Simulation summary

1. SiO2(101) (α-cristobalite, 4.9 NH2/nm²), band of the antisymmetric N-H stretch of NH2 bonded to Si (4 modes per cell) at the reacting site after the step N-H* + HfCl4 → N-HfCl3* + HCl, cell area 1.6 nm²: r²SCAN+rVV10 (remark: one of several forms of this termination; the product may have lower forms) mean length of the stretching bonds 1.013 Å, Cartesian force constant between the bond's two atoms (along the bond) 41.5 eV/Å²
2. clean Si(001)-2×1, band of the Si-H stretch of SiH bonded to C and two Si (one mode per cell) at the reacting site after the step SiH4(g) → SiH3* + H* (at the two atoms of one dimer (bare Si and bare C)), 2.4 nm² cell: DFT (PBEsol) (remark: the product may have lower forms) mean length of the stretching bonds 1.510 Å
3. hydroxylated monoclinic HfO2(-111) slab carrying 2.3 bridging and 2.3 terminal OH groups per square nanometer, band of the O-H stretch of hydrogen-bonded OH bonded to two Hf (the higher in wavenumber of 2 such; one mode per cell) at the reacting site after the step O-H* + Hf(OMe)4 → O-Hf(OMe)3* + MeOH, cell area 1.3 nm²: rev-vdW-DF2 (remark: the product may have lower forms) mean length of the stretching bonds 0.991 Å
4. β-Si3N4(0001) covered with NH2 (6.0 nm⁻²) and NH (6.0 nm⁻²), band of the antisymmetric Si-N stretch of NH bonded to two Si (mixed with the bend of NH bonded to two Si; one mode per cell) at the reacting site after the step N-H* + MoCl5 → N-MoCl4* + HCl, cell area 1.5 nm²: r²SCAN+rVV10 (remark: the product may have lower forms) mean length of the stretching bonds 1.709 Å, Cartesian force constant between the bond's two atoms (along the bond) 20.6 eV/Å²